1. monoclinic HfO2 in P21/c, (H_i–F_i) defect complex, net magnetization 0 μB (q = 0), 1 μB (q = -1): HISS (remark: one charge is never the lowest (negative U); such values missed their lab check) vertical defect-to-conduction-band transition energy, initial charge -1 1.32 eV